First-principles data

We ran PBEsol on substitutional Mo on the W site (Mo_W) (site 1 of 2) in W2Ru3Ir3 [P-6m2] (1 out of 6) and found that its substitution energy is 0.07 eV.
When the (001) surface of monteponite (cadmium oxide) (16.5 Å slab) is calculated with PBEsol, the share of 589 nm light that the free film absorbs is 6.223 % and the share of 193 nm light that the free film absorbs is 21.17 %.
When the (10-10) surface of VCu2 [P6/mmm] (14.3 Å slab) is calculated with rev-vdW-DF2, the calculated band gap is 0.00 eV.
We ran HSE06 on the (100) surface of BeZnS2 [Pna2_1] (6.2 Å slab) and found that its electron affinity is 2.63 eV.
We ran PBEsol on the (001) surface of strontium hexafluorogermanate (SrGeF6) [Fm-3m] (12.6 Å slab) and found that its electron affinity is 2.96 eV.
When a two-dimensional (2D) nanosheet of TiSn2S2Se4 [C2/m] (2 ML) is calculated with HSE06+D3, the electron affinity is 5.50 eV.
We ran HSE06 on Sc3NiAu2 [P-3m1] and found that its density of states within about 0.4 eV of the Fermi level is 0.537 states/eV per atom.
When a neutral Co-on-Pt antisite (Co_Pt) in Co4PtNi [P6/mmm] (supercell of 36 atoms) is calculated with r²SCAN, the mean outward shift of the defect site's first shell of neighbours is -0.037 Å and the largest shift of a host atom is 0.047 Å.
When a neutral vacant Sn site (Vac_Sn) in SnGe9Si2 [P-4m2] (supercell of 48 atoms) is calculated with HSE06, the calculated gap between filled and empty levels is 0.000 eV.
When Ba2ThCu2S5 [C2/m] is calculated with PBEsol, the energy of formation is -1.63 eV/atom.
When substitutional N on the C site (N_C) (site 4 of 8) in Hf5Ti3C8 [Cm] (1 out of 24) is calculated with r²SCAN, the lattice constant a is 5.557 Å, the lattice constant b is 3.209 Å, the lattice constant c is 20.90 Å, the mean distance from the doped site to its 6 nearest neighbours is 2.302 Å and the change in volume per atom is -0.275 %.
When MgGe2I6 [C2/m] is calculated with r2SCAN+rVV10, the calculated band gap is 2.50 eV.